Calculated properties

Crystal, Space group, System, Functional, Remark, Result
RuSi2, Cmce, -, r²SCAN, -, "max. principal κ_L (300 K, BTE, r2SCAN) 21.38 W/m·K"
orthorhombic sodium aluminum titanium oxide NaAl5Ti2O12, Pbam, -, r²SCAN, -, "max. principal κ_L (300 K, BTE, r2SCAN) 17.05 W/m·K"
orthorhombic LiGe2N3, Cmc21, -, r²SCAN, -, "max. principal κ_L (300 K, BTE, r2SCAN) 61.88 W/m·K"
Zn2HfO4, P4122, temperature: 300, r²SCAN, -, "max. principal κ_L (300 K, BTE, r2SCAN) 4.34 W/m·K; directionally averaged lattice thermal conductivity κ_l at 300 K for a monoisotopic composition (Peierls–Boltzmann equation, r2SCAN) 4.09 W/m·K; Γ_4ph/Γ_total of heat-carrying phonons at 300 K (r2SCAN, BTE) 15.2 %; mean free path above which phonons carry half of the heat at 300 K (Boltzmann transport, r²SCAN) 82.4 nm; lattice contribution to the thermal conductivity along a at 300 K (Boltzmann transport, r2SCAN functional) 3.93 W/m·K; phonon thermal conductivity along b at 300 K from r²SCAN Boltzmann transport calculations 3.93 W/m·K"
monoclinic Sr4GeI4, C2/m, -, r2SCAN+rVV10, -, "max. principal κ_L (300 K, BTE, r2SCAN) 1.57 W/m·K"
tetragonal Ca2Cd3Se4S, I-4m2, -, r²SCAN, -, "max. principal κ_L (300 K, BTE, r2SCAN) 3.58 W/m·K"
MgZnO2, Pna21, temperature: 300, r²SCAN, -, "max. principal κ_L (300 K, BTE, r2SCAN) 26.99 W/m·K; directionally averaged lattice thermal conductivity κ_l at 300 K for a monoisotopic composition (Peierls–Boltzmann equation, r2SCAN) 26.36 W/m·K; Γ_4ph/Γ_total of heat-carrying phonons at 300 K (r2SCAN, BTE) 5.3 %; mean free path above which phonons carry half of the heat at 300 K (Boltzmann transport, r²SCAN) 157.4 nm; lattice contribution to the thermal conductivity along a at 300 K (Boltzmann transport, r2SCAN functional) 23.59 W/m·K; phonon thermal conductivity along b at 300 K from r²SCAN Boltzmann transport calculations 24.30 W/m·K"
Ba6HfO8, Fm-3m, -, r²SCAN, -, "max. principal κ_L (300 K, BTE, r2SCAN) 1.84 W/m·K"
monoclinic zinc indium telluride Zn3In2Te6, C2, temperature: 300, r2SCAN+rVV10, -, "max. principal κ_L (300 K, BTE, r2SCAN) 4.00 W/m·K; directionally averaged lattice thermal conductivity κ_l at 300 K for a monoisotopic composition (Peierls–Boltzmann equation, r2SCAN) 3.81 W/m·K; Γ_4ph/Γ_total of heat-carrying phonons at 300 K (r2SCAN, BTE) 10.9 %; mean free path above which phonons carry half of the heat at 300 K (Boltzmann transport, r²SCAN) 87.3 nm; lattice contribution to the thermal conductivity along a at 300 K (Boltzmann transport, r2SCAN functional) 3.90 W/m·K; phonon thermal conductivity along b at 300 K from r²SCAN Boltzmann transport calculations 3.58 W/m·K"
tetragonal indium tin telluride In2SnTe, I-42d, -, r2SCAN+rVV10, -, "max. principal κ_L (300 K, BTE, r2SCAN) 4.13 W/m·K"
Ca2AlNbO6, P21/c, -, r²SCAN, -, "max. principal κ_L (300 K, BTE, r2SCAN) 7.10 W/m·K"
Cd2ZnTe3, Imm2, temperature: 300, r2SCAN+rVV10, -, "max. principal κ_L (300 K, BTE, r2SCAN) 4.79 W/m·K; directionally averaged lattice thermal conductivity κ_l at 300 K for a monoisotopic composition (Peierls–Boltzmann equation, r2SCAN) 4.53 W/m·K; Γ_4ph/Γ_total of heat-carrying phonons at 300 K (r2SCAN, BTE) 24.9 %; mean free path above which phonons carry half of the heat at 300 K (Boltzmann transport, r²SCAN) 127.7 nm; lattice contribution to the thermal conductivity along a at 300 K (Boltzmann transport, r2SCAN functional) 4.79 W/m·K; phonon thermal conductivity along b at 300 K from r²SCAN Boltzmann transport calculations 4.08 W/m·K"
rhombohedral holmium tungsten oxide Ho6WO12, R-3, -, r²SCAN, -, "max. principal κ_L (300 K, BTE, r2SCAN) 5.07 W/m·K"
rhombohedral YZnPO, R-3m, -, r²SCAN, -, "max. principal κ_L (300 K, BTE, r2SCAN) 9.80 W/m·K"
Y3ScO6, R3, temperature: 300, r2SCAN+rVV10, -, "max. principal κ_L (300 K, BTE, r2SCAN) 9.97 W/m·K; directionally averaged lattice thermal conductivity κ_l at 300 K for a monoisotopic composition (Peierls–Boltzmann equation, r2SCAN) 9.57 W/m·K; Γ_4ph/Γ_total of heat-carrying phonons at 300 K (r2SCAN, BTE) 3.0 %; mean free path above which phonons carry half of the heat at 300 K (Boltzmann transport, r²SCAN) 83.6 nm; lattice contribution to the thermal conductivity along a at 300 K (Boltzmann transport, r2SCAN functional) 9.97 W/m·K; phonon thermal conductivity along b at 300 K from r²SCAN Boltzmann transport calculations 9.97 W/m·K"
monoclinic tin telluride Sn2Te5, C2/m, temperature: 300, r²SCAN, without scattering by electrons, "max. principal κ_L (300 K, BTE, r2SCAN) 1.11 W/m·K; directionally averaged lattice thermal conductivity κ_l at 300 K for a monoisotopic composition (Peierls–Boltzmann equation, r2SCAN) 0.82 W/m·K; lattice contribution to the thermal conductivity along a at 300 K (Boltzmann transport, r2SCAN functional) 0.68 W/m·K; phonon thermal conductivity along b at 300 K from r²SCAN Boltzmann transport calculations 1.11 W/m·K; phonon thermal conductivity along the c axis at 300 K from r2SCAN Boltzmann transport calculations 0.62 W/m·K"
trigonal potassium platinum carbide K2PtC2, P-3m1, -, r²SCAN, -, "max. principal κ_L (300 K, BTE, r2SCAN) 21.07 W/m·K"
tetragonal magnesium zinc sulfide MgZn4S5, I-4, "temperature: 300, grain: 20", r²SCAN, -, "max. principal κ_L (300 K, BTE, r2SCAN) 20.77 W/m·K; directionally averaged lattice thermal conductivity κ_l at 300 K for a monoisotopic composition (Peierls–Boltzmann equation, r2SCAN) 21.20 W/m·K; Γ_4ph/Γ_total of heat-carrying phonons at 300 K (r2SCAN, BTE) 11.6 %; mean free path above which phonons carry half of the heat at 300 K (Boltzmann transport, r²SCAN) 315.6 nm; lattice contribution to the thermal conductivity along a at 300 K (Boltzmann transport, r2SCAN functional) 20.77 W/m·K; phonon thermal conductivity along b at 300 K from r²SCAN Boltzmann transport calculations 20.77 W/m·K"
Cd2SnSiP4, I-4, -, r2SCAN+rVV10, -, "max. principal κ_L (300 K, BTE, r2SCAN) 12.70 W/m·K"
monoclinic indium titanium oxide In2Ti2O7, C2/m, -, r²SCAN, -, "max. principal κ_L (300 K, BTE, r2SCAN) 6.52 W/m·K"
orthorhombic barium magnesium arsenide Ba2MgAs2, Ibam, -, r2SCAN+rVV10, -, "max. principal κ_L (300 K, BTE, r2SCAN) 2.06 W/m·K"
trigonal magnesium gallium sulfide Mg2Ga2S5, P-3m1, -, r2SCAN+rVV10, -, "max. principal κ_L (300 K, BTE, r2SCAN) 14.12 W/m·K"
Pr2Ti2O7, P21, -, r²SCAN, -, "max. principal κ_L (300 K, BTE, r2SCAN) 3.23 W/m·K"
tetragonal Zn2TeS, I-42d, temperature: 300, r²SCAN, -, "max. principal κ_L (300 K, BTE, r2SCAN) 14.51 W/m·K; directionally averaged lattice thermal conductivity κ_l at 300 K for a monoisotopic composition (Peierls–Boltzmann equation, r2SCAN) 15.26 W/m·K; Γ_4ph/Γ_total of heat-carrying phonons at 300 K (r2SCAN, BTE) 18.9 %; mean free path above which phonons carry half of the heat at 300 K (Boltzmann transport, r²SCAN) 223.6 nm; lattice contribution to the thermal conductivity along a at 300 K (Boltzmann transport, r2SCAN functional) 14.19 W/m·K; phonon thermal conductivity along b at 300 K from r²SCAN Boltzmann transport calculations 14.19 W/m·K"
Ba4ZrN4, P-1, -, r²SCAN, -, "max. principal κ_L (300 K, BTE, r2SCAN) 1.25 W/m·K"
rhombohedral CdGaAsS, R3m, -, r²SCAN, -, "max. principal κ_L (300 K, BTE, r2SCAN) 14.61 W/m·K"
Mg2ZnSe2S, Cmc21, -, r²SCAN, -, "max. principal κ_L (300 K, BTE, r2SCAN) 11.18 W/m·K"
Sc2SeS2, Immm, -, r2SCAN+rVV10, -, "max. principal κ_L (300 K, BTE, r2SCAN) 13.60 W/m·K"
trigonal AlThSbO6, P312, -, r²SCAN, -, "max. principal κ_L (300 K, BTE, r2SCAN) 11.39 W/m·K"
tetragonal calcium tin telluride Ca3SnTe4, P4/mmm, -, r²SCAN, -, "max. principal κ_L (300 K, BTE, r2SCAN) 2.65 W/m·K"
monoclinic magnesium beryllium selenide MgBe2Se3, Cc, -, r²SCAN, -, "max. principal κ_L (300 K, BTE, r2SCAN) 20.05 W/m·K"
orthorhombic La4O4Se3, Amm2, -, r²SCAN, -, "max. principal κ_L (300 K, BTE, r2SCAN) 5.78 W/m·K"